DFT results

With transition-state theory on HSE06-D3(BJ)//r2SCAN+rVV10, we obtain for the reaction F* + Hf(MeCp)2Me(OMe) → Me* + Hf(MeCp)2F(OMe) (Hf(MeCp)2Me(OMe) = methoxo(methyl)bis(methylcyclopentadienyl)hafnium) on amorphous SiO2 with 4.1 F per nm² (1.45 nm² cell, gas at 10 Pa) (remark: r2SCAN+rVV10 missed its lab check on sticking probabilities; a lower path may exist; one patch of a glass that a learned potential made; the adsorbed molecule has a nearly broken bond; the slab has a lower form; with estimated vibrations) a log10 of the net rate per site in s⁻¹ at 150 °C, ignoring competing reactions of -9.9, a log10 of the net rate per site in s⁻¹ at 250 °C, ignoring competing reactions of -8.9, a log10 of the net rate per site in s⁻¹ at 350 °C, ignoring competing reactions of -8.1 and a log10 of the net rate per site in s⁻¹ at 450 °C, ignoring competing reactions of -7.6.
With optB88-vdW//r2SCAN+rVV10, we obtain for the reaction [C2H5S]* + Ru(tmm)(CO)3 → [C2H5S]Ru(tmm)(CO)2* + CO (Ru(tmm)(CO)3 = tricarbonyl(trimethylenemethane)ruthenium) at a full inhibitor layer of diethyl disulfide (bound by Et2S2 → 2 C2H5S*; 2.8 per nm²) on clean (100)-oriented TiN surface (simulation cell cross-section 1.78 nm²) (remark: not checked against measurements; other bonds change too) a final-state energy with products adsorbed, relative to reactants at infinite separation of 1.27 eV and a ΔE, separated reactants → separated products of 1.30 eV.